- MgF2(s) (P42/mnm), etch reaction MgF2(s) + N2H4(g) → MgF2(N2H4)(g): rev-vdW-DF2//r2SCAN+rVV10 (remark: only r2SCAN+rVV10 has a lab check's verdict) overall reaction energy per removed atom 2.55 eV
- the reaction SiF2I2* → SiF2I* + I* on Si-terminated ZrSi2(021) (axes c < a < b): harmonic transition-state theory on rev-vdW-DF2 (remark: this method missed its lab check on barriers; the saddle has no imaginary mode on a rigid slab; the saddle is mainly another motion than the bond's breaking) base-10 logarithm of the forward reaction rate constant in s⁻¹ at 200 °C 12.1, base-10 logarithm of the forward reaction rate constant in s⁻¹ at 300 °C 12.1, base-10 logarithm of the forward reaction rate constant in s⁻¹ at 400 °C 12.1, log10 of the reverse rate constant in s⁻¹ at 300 °C, per site at unit coverages -2.9, log10 of the fraction of gas-phase collisions with the surface that lead to reaction at 300 °C -0.2
- yttrium aluminum garnet (Al5Y3O12), Fe(Al), 24d site, 4-fold O coordination, mean distance 1.77 Å: DFT-HSE06 (remark: this method missed its lab check on levels) PL band width W(300 K) for hole capture by the -1 state 0.74 eV
- gaseous Y(OEt)3, name: triethoxoyttrium: PBE0-D3(BJ)//ωB97X-D3(BJ) (remark: not checked against measurements) vertical IP 8.57 eV, adiabatic ionization energy (AIE) 8.29 eV, vertical electron affinity 0.34 eV, EA (adiabatic) 0.55 eV, anion vertical detachment energy 0.73 eV
- amorphous In-Ga-O with In:Ga = 1:2, O atom (bonded to 1 In and 2 Ga; 2.55 Å from the defect) at an O vacancy with one H 2.3 Å away (charge -1; as H on metal; the missing O was bonded to 1 In and 3 Ga; the metals nearest to the vacant site are Ga at 1.6 Å, Ga at 1.7 Å, Ga at 2.3 Å, In at 2.7 Å and Ga at 3.3 Å): DFT-r2SCAN (remark: not checked against measurements; a learned potential made the glass; metals trap two of the electrons, and in HSE06 such forms are almost never as stable as charge +1; without the cell's charged background, about 0.2 eV higher per unit of positive charge; with the core hole its sign may differ) initial-state chemical shift of the O 1s binding energy from its mean in the defect-free film -0.38 eV, initial-state contribution to the O 1s binding energy shift, referenced to the same atom with no defect present -0.16 eV
- short-circuited Pt(111)/wurtzite AlN(0001)/Pt(111) capacitor, 8 cation planes thick, fcc Pt strained to fit the film, abrupt single-domain model, with 1/3 N removed and 1/3 O added for each outermost cation at its top interface, polarized away from the top interface, at the interface that the polarization points away from: r2SCAN+rVV10 (remark: not checked against measurements; an electrode reconstructed) areal number density of film N to electrode Pt contacts 8.0 per nm², shortest N(film)–Pt(electrode) distance 2.18 angstrom, average N–Pt contact length (N in the film, Pt in the electrode) 2.18 angstrom, areal number density of film Al to electrode Pt contacts 12.0 per nm², shortest Al(film)–Pt(electrode) distance 2.92 angstrom, average Al–Pt contact length (Al in the film, Pt in the electrode) 2.94 angstrom
- o-Hf0.5Zr0.5O2 (Pca2₁, polar) with 1.56% of O sites vacant and uncompensated, on a (111) polar-phase template at +2% epitaxial strain, in its own energetically favored orientation, one Hf16Zr16O63 quasirandom configuration: DFT (LDA) (remark: not checked against measurements) shortest axis of the pseudocubic unit cell 5.038 angstrom, intermediate-length cell edge in the pseudocubic setting 5.039 angstrom, pseudocubic long-axis length 5.241 angstrom
- monoclinic ZrO2 (P21/c), Os on Zr's site, charge +2, spin 1, about C1 symmetry, nucleus: Zr with 7 O at 2.04 to 2.27 Å, 3.46 Å from the atom with the most spin: PBEsol on HSE06 geometries (remark: hardly checked against measurements for such a metal; the isotropic part is numerically unsure by about 3 MHz; the isotropic part lacks core polarization) isotropic ⁹¹Zr HFCC -7.15 MHz
- amorphous Ga-Zn-O with Ga:Zn = 1:5, Zn atom (with a share of the trapped electrons; neighbours O at 1.98, 2.04 and 2.09 Å; nearest metal Zn at 2.44 Å; 2.46 Å from the defect) at interstitial H (charge -1; as a hydroxyl; nearest metals Zn at 2.4 Å, Zn at 2.5 Å, Zn at 2.5 Å, Zn at 2.8 Å and Zn at 3.1 Å): DFT-r2SCAN (remark: a learned potential made the glass; it may ionize in a larger cell; metals trap two of the electrons, and in HSE06 such forms are almost never as stable as charge +1) gain ΔN_s in sphere-integrated s-state occupation, referenced to the same atom in the defect-free system 0.12
- near-interface Si dangling bond with three Si back-bonds at Al2O3/Si(001), 0.9 Å into the Si from interface 1, the upper (001) face of Si against Al2O3, total charge 0, reaction: Si-H + NH3 → Si-NH2 + H2: r2SCAN+rVV10 (remark: one path at one site in one model; an end point may not be fully relaxed; more than one step, with one saddle converged; the path dips below its start; not checked against measurements) E_TS − E_IS 0.93 eV
- abstraction Al(C2H5)3(g) + H(g) → Al(C2H4)(C2H5)2(g) + H2(g): PW6B95-D3(BJ)//ωB97X-D3(BJ) heat of reaction ΔH at 298 K -82.9 kJ/mol
- NH2/H-terminated Si(100)-(2×1) (one of each per dimer, all NH2 on the same side of the dimer row), band of the wag of NH2 bonded to Si (4 modes per cell) at the reacting site before the step N-H* + HfCl4 → N-HfCl3* + HCl, in-plane cell area of 1.2 nm²: r2SCAN+rVV10 harmonic freq. (intensity-weighted avg.) 532 1/cm, harmonic wavenumber ν̃ of the deuterated analogue (D instead of H) 428 1/cm
- AlTi2N (P6_3/mmc), Hf(Al): optB86b-vdW on r2SCAN geometries (remark: not checked against measurements) defect formation energy of dissolved Hf, chemical potentials fixed by bulk Hf and bulk Al 1.22 eV
- amorphous In-Ga-Zn oxide (In:Ga:Zn = 4:1:1), O atom (bonded to 1 In and 2 Ga; to 2 In and 2 Ga without the defect; 2.81 Å from the defect) at an O vacancy (charge +2; the missing O was bonded to 3 In and 1 Ga; nearest metals Ga at 2.3 Å, In at 2.6 Å, In at 2.6 Å, In at 2.6 Å and Zn at 2.7 Å): LAK on r2SCAN geometries (remark: such values missed their lab check; a learned potential made the glass) ¹⁷O C_Q 4.44 MHz
- a-Si2N2O bearing 1.7 NH2, 3.4 OH and 3.4 NH nm⁻², after adsorption of 3.4 HCl nm⁻², surface area of 1.18 nm² per cell: r2SCAN+rVV10 (remark: a rebuilt layer, which a real surface needn't reach; one patch of a glass that a learned potential made; the starting surface has a lower form) mean Bader charge before modification of surface Si bonded to 2 Cl of the added atoms 3.25 e, ⟨q_Bader⟩ after modification, surface Si coordinated by 2 added Cl 3.17 e, mean length of the intact back bonds to N, O before the modification (surface Si bonded to 2 Cl of the added atoms) 1.700 Å, mean length of the intact back bonds to N, O after the modification (surface Si bonded to 2 Cl of the added atoms) 1.671 Å
- excess Rh atom in non-crystalline Al3O3N, charge state +1, averaged over the lowest-energy site in each cell: DFT-r2SCAN (remark: a learned potential made the glass) QTAIM charge of Rh 0.05 e, total magnetisation 0.0 μB
- clean TiN(100), C atom (in C2H5; bonded to 3 H and C) of the adsorbed product of the step ZnEt2 → ZnEt* + Et*, surface coverage 0.86 nm⁻²: PBEsol ΔSCF on r2SCAN+rVV10 geometries (remark: not checked against measurements; the product may have lower forms) C 1s CLS (reference: C bonded to 3 H and C in gas-phase Et2Zn, work function φ of the adsorbate-free surface added) -2.65 eV
- m-HfO2, Ba(Hf)-F(O), O sublattice position coordinated by 3 Hf atoms, mean separation 2.08 Å, total spin magnetization 1 μB (charge state -2), 0 μB (charge state -3): DFT-HSE06 (remark: it has rearranged away from the named sites; one charge is never the lowest (negative U)) offset ΔQ of the potential energy curve minima for charge states -2 and -3 2.37 amu^½ Å, maximum displacement of any atom between the q = -2 and q = -3 geometries 0.12 angstrom
- reaction Al(EtCp)(CH3)2* → Al(CH3)2* + (EtCp)* on Al/Ru-terminated RuAl(110): rev-vdW-DF2 (remark: further bonds break past the saddle) transition-state Al–C bond length for the bond being broken 2.75 angstrom, ν‡ (magnitude of the imaginary frequency, fixed slab) 124 1/cm, Bader charge on the adsorbate in the transition state (net) -0.11 e, ZPE difference between transition state and initial state 0.00 eV
- a single Pt adatom on diamond(111), with one H on each top C atom: DFT-PBEsol (remark: the same calculation in r2SCAN+rVV10 missed its lab check on barriers; it has partly or wholly broken a bond of the surface) adatom migration barrier for hopping in the most favorable direction 1.520 eV
- clean C54 TiSi2(001) surface, surface Ti atom (bonded to 8 Si, and to F of the adsorbate; 0.2 Å above the adsorbate-free surface's top heavy atom) beside reacted CF (split into C (on Si and Ti) and F (on Ti)), surface coverage 0.64 nm⁻²: PBEsol ΔSCF on r2SCAN+rVV10 geometries (remark: its lab check passed, but had no case like this; the thin slab distorts; the surface is metastable, as it has a lower form; its calibration, in a metal, may not carry over; other products may be lower) Ti 2p3/2 core-level binding energy (CLBE, Fermi-level reference, aligned to one measured peak) 454.42 eV
- amorphous In-Zn-O with In:Zn = 2:1, O atom (neighbours Zn at 1.99 Å (which has 4 O), In at 2.09 Å (5 O), In at 2.14 Å (5 O), In at 2.21 Å (6 O)), pristine, quenched model 6, 1 eV broadening, energies calibrated against the measured ZnO peak: r2SCAN with a full core hole (remark: not checked against measurements; a learned potential made the glass) O K-edge absorption intensity at the top of peak 1 of 3 (as a cross section) 0.78 Mb, O K-edge XAS peak cross-section (peak 2 of 3) 0.93 Mb, O K-edge NEXAFS cross section at the 3rd of 3 maxima 0.90 Mb
- TiC (Fm-3m), Be(i): optB86b-vdW on r2SCAN geometries (remark: not checked against measurements) solution energy of Be relative to bulk Be 2.34 eV
- Os2Al3 (I4/mmm), free-standing 0.71 nm thick (001) film, 5 atomic layers, both faces Al-terminated and cut 1.26 Å above the next Os layer: RPBE on rescaled r2SCAN geometries (remark: this method missed its lab check on elements' work functions) workfunction ϕ 3.26 eV